Pt4Sn [I4/m] by PET-MAD-S 1.6 (machine-learned potential) → energy of formation -0.25 eV/atom
MgAuCu2 [I4/mmm] by r²SCAN → energy of formation -0.21 eV/atom
Cd5Se4Te [I4/m] by PBEsol → energy of formation -0.42 eV/atom
YScCu [I4mm] by PBEsol → energy of formation -0.11 eV/atom
YPd2Ag4 [I4/mmm] by PET-OMAD-S (machine-learned potential) → energy of formation -0.22 eV/atom
Ba2SrMg [P4/mmm] by PBEsol → energy of formation -0.03 eV/atom
ZrIrAgAl [F-43m] by PBEsol → energy of formation -0.53 eV/atom
RbLiPdF6 [P312] by r²SCAN → energy of formation -2.30 eV/atom
Ir10NiAg [I4/mmm] by r2SCAN+rVV10 → energy of formation 0.13 eV/atom
YWF6 [Fm-3m] by r²SCAN → energy of formation -3.04 eV/atom
Ta4SnC2As [P-6m2] by HSE06 → energy of formation -0.59 eV/atom
ScPd2Zn3 [P4mm] by HSE06 → energy of formation -0.62 eV/atom
Ba2Ca2BiTe2Br [I4/mmm] by r²SCAN → energy of formation -1.78 eV/atom
Ge2Sn3Si2C [Amm2] by r²SCAN → energy of formation 0.52 eV/atom
Sn2Si3Ge5 [R3m] by HSE06 → energy of formation 0.09 eV/atom
Sr2Pt2Sn [Immm] by LDA (remark: doubtful: it includes the strain energy of another functional's geometry) → energy of formation -0.83 eV/atom
Mo5GeSi4 [P4/mmm] by TM (remark: doubtful: it includes the strain energy of another functional's geometry) → energy of formation -0.20 eV/atom
HfNiGe2 [P4/nmm] by r²SCAN → energy of formation -0.51 eV/atom
K2Na2SeTe [P4mm] by r²SCAN → energy of formation -1.25 eV/atom
Ti2AgAl3 [P3m1] by rSCAN → energy of formation -0.10 eV/atom
KHBr2 [C2/c] by r2SCAN+D3(BJ)-ATM → energy of formation -1.25 eV/atom
Sb2OSe2 [C2/m] by PBEsol+D3(BJ) (remark: doubtful: it includes the strain energy of another functional's geometry) → energy of formation -0.59 eV/atom
Co4Pd [Immm] by GAM → energy of formation 0.05 eV/atom
Sc2SbTe [R3m] by rSCAN → energy of formation -1.18 eV/atom